DFT results

Formula, Symmetry, Case, Theory, Remark, Result
HfS₃TeZr, P3m1, -0.5% biaxial strain in the (0001) plane, r²SCAN+rVV10, -, lowest optical phonon at the zone centre (negative if imaginary) 18.11 cm⁻¹
AsAuSi, R3m, -, PET-OMAD-S (machine-learned potential), -, shear modulus (Hill average) 34.62 GPa; Young's modulus (Hill average) 88.89 GPa; elastic constant C11 94.12 GPa; elastic constant C12 22.02 GPa; elastic constant C13 44.81 GPa; elastic constant C33 305.1 GPa
HgO₆RuSr₂, C2/m, on the lattice of Sr2RuZnO6, GGA-PBEsol, -, density of states within about 0.2 eV of the Fermi level 0.428 states/eV per atom; spin polarisation near the Fermi level 92.66 %; largest spin moment on one atom 1.040 μB
AgNi₅, P4/mmm, -, GGA-PBEsol, -, elastic constant C13 167.1 GPa; elastic constant C33 243.9 GPa; elastic constant C44 110.1 GPa; largest spin moment on one atom 0.674 μB; Poisson's ratio (Hill average) 0.321; longitudinal speed of sound in a polycrystal 5.622 km/s
Ca₂MnO₃, P3̄m1, -, r²SCAN, -, lowest optical phonon at the zone centre (negative if imaginary) 106.5 cm⁻¹
Co2In3, P-3m1, -, HSE06, doubtful, formation energy 0.00 eV per atom
K2I3Br, C2/m, -, GGA-PBEsol, -, static dielectric constant 7.0
CGe₈Si, Imm2, -, vdW-DF-C09, -, computed band gap 0.00 eV
Cl₄CsKPd, Pmmm, +3% biaxial strain in the (001) plane, BEEF-vdW, -, "energy relative to the unstrained cell 3.988 meV/atom; mean in-plane stress, positive in tension 0.674 GPa"
CHf₂N₃V₂, Pmm2, -, PET-OMat-S (machine-learned potential), without LO-TO splitting, highest zone-center phonon 652 cm⁻¹
Sn2S3, C2/m, -, r²SCAN+rVV10+SOC, -, density of states within about 0.2 eV of the Fermi level 0.236 states/eV per atom
GeSe₄Sn₃, Pm, -, r²SCAN+rVV10, -, lattice constant a 4.574 Å; lattice constant b 4.042 Å; lattice constant c 11.42 Å; density 5.857 g/cm³; mean distance to the nearest neighbour 2.678 Å; β of the conventional cell 90.15 °
CGeTa₂, R3m, -, r²SCAN+rVV10, -, volume 14.0 Å³ per atom
Ag₂GaSrZn, Imm2, -, PET-OMAD-S (machine-learned potential), doubtful: it relaxed to a cell whose proportions differ from the given one's by over 8%, volume 21.1 Å³ per atom
CuLi₂, I4/mmm, -, PBEsol+SOC, -, computed band gap 0.00 eV
La2AsTe, R-3m, -, GGA-PBEsol, -, phonon-limited resistivity at 300 K 24.7 μΩ cm